First-principles data

Crystal & Theory & Zr-Si distance (centre to ligand) [Å] & Intrinsic atomic orbital charge on the central Zr [e] & Bader charge on the central Zr [e] \\
\hline
gaseous Zr(SiMe3)4 & PBE0-D3(BJ) & 2.749 & 0.87 & 1.53 \\